When the etch reaction HfF4(s) + HNMe2(g) → HfF3(NMe2)(g) + HF(g) of HfF$_4$(s) (C2/c) is calculated with HSE06-D3(BJ)//r2SCAN+rVV10 (remark: only r2SCAN+rVV10 has a lab check's verdict), the overall energy of reaction per atom etched is 3.42 eV.

We ran PW6B95-D3(BJ)//ωB97X-D3(BJ) on ZrCl$_4$ + H$_2$O$_2$ → Zr(OOH)Cl$_3$ + HCl (gas-phase protonolysis) (remark: the same calculation in ωB97M-V missed its lab check on transition metals' reaction enthalpies) and found that its enthalpy change from reactants to products at 298 K is 2.8 kJ/mol.

We ran r2SCAN molecular dynamics on one impact of a neutral 5 eV F atom on clean W(110) (at normal incidence, aiming point 0.1 Å from the highest W atom, line of incidence 0.10 Å from surface W and 1.48 Å from W at a depth of 2.1 Å, substrate at 0 K, depths relative to the highest substrate atom, positive into the substrate) (remark: one trajectory, not a mean) and found that its depth of the projectile at t = 41.4 fs is -2.85 Å.

When the reaction cyclo[CH2CH2CH2CHCH]* → cyclo[CH2CH2CHCHCH]* + H* on Mo(321) is calculated with r2SCAN+rVV10//rev-vdW-DF2 (remark: not checked against measurements), the reaction energy with each species adsorbed separately is -0.68 eV.

We ran ωB97M-V//r2SCAN+rVV10 on tetrakis(dimethylamido)hafnium adsorbed on a full inhibitor layer of ethanol (bound by EtOH + OH* → C2H5O* + H2O; 4.5 per nm²) on hydroxylated ZrO$_2$($\bar{1}$11) in the monoclinic phase, with 4.5 bridging OH/nm² (in-plane cell area 1.33 nm²) (remark: not checked against measurements) and found that its adsorption energy for molecular (undissociated) adsorption, negative if favourable is -0.74 eV.

When an aluminum-vacancy complex (V$_{\mathrm{Si}}$–Al$_{\mathrm{Si}}$) in silicon (net spin moment: 2 μB for charge -1, 1 μB for charge -2) is calculated with DD-r2SCAN + one-dimensional multiphonon theory with HSE06 coupling (remark: the spin is unsure; it has rearranged away from the named sites; from an extrapolated curve; such values missed their lab check badly, and real capture can be far faster), the direct multiphonon-emission cross section for conduction-band electron capture at room temperature, q = -1 is 2.8e-17 cm².

When the reaction O-H* + MgCp2 → O-Mg(C5H5)* + CpH (first ligand exchange) on MgO(111) hydroxylated to 13.1 bridging OH per nm² (in-plane supercell area 0.91 nm²) is calculated with transition-state theory on r2SCAN+rVV10 (remark: this method missed its lab check on barriers; a higher saddle may lie on the way; crowded by its periodic images), the log10(k/s⁻¹) from the adsorbed state at 100 °C is 2.0, the log10(k/s⁻¹) from the adsorbed state at 200 °C is 4.3, the log10(k/s⁻¹) from the adsorbed state at 300 °C is 5.8 and the log10(k/s⁻¹) from the adsorbed state at 400 °C is 6.9.

We ran rev-vdW-DF2 on SiBr$_3$Cl(ads) on TaSi$_2$(10$\bar{1}$2) with Si termination (remark: this method missed its lab check) and found that its adsorption energy E$_{ads}$ (negative = bound) is -0.51 eV and its formation energy (gas-phase reference states: HCl, SiH$_4$, HBr, H$_2$) is -3.54 eV.

When Si-N acid hydrolysis in SiH(NH$_2$)$_2$-NHSiH$_3$ (cluster model of H-rich nitride or polysilazane, etchant: H$_3$O⁺, solvent: water) (1 M etchant, 3 more waters treated explicitly, associative channel) is calculated with ωB97M-V/C-PCM//B3LYP-D4 (remark: this method missed its lab check; probably overstates the barrier, as another protonated group would leave first; another path, with a much lower barrier, may be taken instead; ωB97M-V's Si-N barriers are far below those from measured etch rates), the ΔG‡ at 25 °C (maximum rise in G from the reactants or any prior minimum) is 64.9 kJ/mol and the lg(k/s⁻¹) per bond from Eyring theory at 25 °C and c(etchant) = 1 mol/L is 1.4.

When a substrate-free film of 6 cation layers cut parallel to (0001) from a wurtzite-type AlN crystal (P63mc) (2 by 2 cell, the positive face taking up 3 Cl⁻ and the negative face the same number of H⁺ for every 33 Å²) is calculated with HSE06 on r2SCAN+rVV10 geometries (remark: not checked against measurements; sensitive to the arrangement of H), the vacuum level (VL) offset of the +P face with respect to the −P face is 4.54 eV.

When Sr-doped ferroelectric HfO$_2$ (Pca21, 6.25% cation substitution, 3.12% of O sites vacant for charge compensation) with dopants filling adjacent (001) cation planes one after another (mechanically free, Hf$_{30}$Sr$_2$O$_{62}$ cell, monodomain, long axis as 1, polarization as 3, sign of P taken from the fluorite reference) is calculated with LDA (remark: not checked against measurements), the d$_{33}$ is -2.8 pm/V, the d$_{31}$ is 1.3 pm/V, the d$_{32}$ is -6.9 pm/V, the d$_{15}$ is 0.3 pm/V, the d$_{24}$ is 7.2 pm/V and the effective piezoelectric coefficient d33,f of a clamped film along c is -4.35 pm/V.

We ran PBEsol on r2SCAN geometries on one extra Co atom in organosilicate glass (SiCOH) with a 1:1 methyl:Si ratio (energetically preferred site of each cell, arithmetic mean over cells) (remark: not checked against measurements; the glass is a bond-switching model) and found that its charge-state transition level (1+/2+) referenced to the VBM is 0.73 eV.

We ran optB88-vdW on rev-vdW-DF2 geometries on an ordered monolayer of the amine C4H11N (R-NH2 → RNH2*, R = butyl) on clean Cu(100) (4.51 molecules per square nanometre, with 2 in the computational cell) (remark: not checked against measurements; noisy by about 0.05 eV) and found that its work function of the bare surface is 4.83 eV.

We ran r2SCAN+rVV10 on rock salt GaN with Dy on 8.33% of the cation sites (stress-free, one quasi-random Ga44Dy4N48 cell) (remark: this method missed its lab check) and found that its relative energy (wurtzite phase = 0) is 756.7 meV per formula unit.

When interstitial H in ZrSiO4 (I41/amd) (in its lowest form at each charge) is calculated with HSE06 (remark: not checked against measurements), the charge-state -1 relaxation volume, Fermi level pinned to the valence band edge is 2.9 Å^3, the relaxation volume (charge state -1, electron reservoir at the CBM) is -1.6 Å^3, the gradient of formation energy against tensile biaxial strain, (001) plane, charge -1, p-type limit (E$_F$ at VBM) is 20 meV/%, the strain derivative of the defect formation energy for uniaxial stress along [100] (tensile strain positive), charge state -1, E$_F$ at the VBM, minimum over defect orientations is -12 meV/% and the max ∂E$_{form}$/∂ε for [100] uniaxial stress, tension positive, maximum taken over orientations, charge state q = -1, ε$_F$ = VBM is 31 meV/%.

We ran r2SCAN-D4//ωB97X-D3(BJ) on the gas-phase dissociative ionization e⁻ + ZnCl(NEt2) → ZnCl + NEt2⁺ (rearranged) + 2 e⁻ (remark: not checked against measurements) and found that its thermochemical onset at 0 K is 8.05 eV.

We ran r2SCAN on an O atom (bonded to 1 In and 2 Ga; 2.60 Å from the defect) at interstitial H (charge -1; as a hydroxyl; nearest metals Ga at 2.4 Å, In at 2.6 Å, Ga at 2.7 Å, Ga at 2.9 Å and Zn at 3.1 Å) in a-InGaZnO$_4$ cooled at a rate of 3 × 10¹² K/s (remark: such values missed their lab check; a learned potential made the glass; metals trap two of the electrons, and in HSE06 such forms are almost never as stable as charge +1) and found that its ¹⁷O quadrupole coupling constant (C_Q) is 4.34 MHz and its EFG asymmetry parameter η is 0.70.

When a Si atom (bonded to 2 O at 1.63 Å, 1 S at 2.12 Å and 1 Si at 2.31 Å; bonded to the added S; 0.1 Å into the Si from the interface) at a regular Si-Si bond with added S (charge 0; 1.5 Å into the Si from the interface) in a stack of SiO$_2$/Si(001) (model 3) is calculated with HSE06 (remark: one small model of the interface), the ground-state intrinsic atomic orbital (IAO) charge on the silicon atom is 1.20 e.

We ran HSE06 on an interstitial O$_2$ molecule in amorphous In-Ga-Zn oxide (In:Ga:Zn = 4:1:1) (site adjoining a void, optimized at q = 0 to O$_2$ of spin multiplicity 3, one O with a 2.49 Å bond to In, the other with no M–O bond, ε$_F$ at the CBM, chemical potential from O$_2$ gas) (remark: a learned potential made the glass; not checked against measurements, and a related check on crystals missed; without dispersion; one site in one model; includes a lasting rearrangement of the glass) and found that its energy required to form the defect in charge state -1 is 0.87 eV.

When the intermediate in the aqueous cleavage of the Si-O bond of Si(CH(CH3)2)(OH)2-OSiH3 (a cluster model of a low-k film or a silane's monolayer) by water (helped by H3PO4) (3 further explicit waters, etchant at 1 mol/L, associative path; at this point: adduct) is calculated with ωB97M-V/SMD//B3LYP-D4, the Si–O(leaving group) Wiberg bond index is 0.40, the IAO atomic charge at the Si centre is 1.76 e and the q$_{IAO}$(leaving O) is -0.84 e.

When three-step thermal ALD of Ru on a (0001)-oriented Ru substrate, dosing Ru(C5H5)2, O$_3$ and H$_2$ in that order (doses: 10 Pa for 2 s then 100 Pa for 10 s then 100 Pa for 10 s, with 5 s purges) is calculated with a mean-field microkinetic model on rev-vdW-DF2 (worse than guessing on published processes) (remark: this model missed its lab check; the model has no sink for the precursor's carbon, so any that stays limits growth; rests on which adsorbates are assumed to crowd each other; the precursor may go on decomposing, so the real window may end far lower; the film may be impure), the bottom of the ALD process temperature window, scan of 50–400 °C is 225 °C.

When GaMe3 adsorbed on GaN(0001), with NH2 on three in four of the top Ga atoms and NH3 on the rest (associative (non-dissociative) adsorption at 0.95 nm⁻²) is calculated with HSE06-D3//r2SCAN+rVV10 (remark: not checked against measurements; the slab has an unscreened polarization field), the adsorption energy (negative if bound) is -0.81 eV.

We ran optB88-vdW//rev-vdW-DF2 on the reaction Mo(N(CH3)2)2(NH3)* → Mo(N(CH3)2)2* + NH3* on Mo/N-terminated β-Mo2N(001) (remark: this method puts whole depositions too far uphill; the program warned about an electronic state) and found that its reaction energy with each species adsorbed separately is -0.12 eV.

We ran ωB97M-V//ωB97X-D3(BJ) on gaseous HfF2(NH2) (name: amidodifluorohafnium) and found that its Hf 6s weight in the excess-electron MO of the relaxed anion is 52 %, its Hf 5d weight in the excess-electron MO of the relaxed anion is 39 %, its excess-electron MO fraction outside the free atoms' occupied AO shells (optimized anion) is 6 % and its root-mean-square radius of the excess electron's orbital at the optimized anion geometry is 2.2 Å.